Simulation summary

PET-OMat-S+D3(BJ) (machine-learned potential) gives Bi2InSbTe4Se2 (Cm) a bulk modulus B of 36 GPa.

DFT-r2SCAN predicts that a neutral N vacancy (site 3 of 6) in GaAl2N3 (Cm) (36-atom cell, from the pure elements) has a formation enthalpy of 5.9 eV.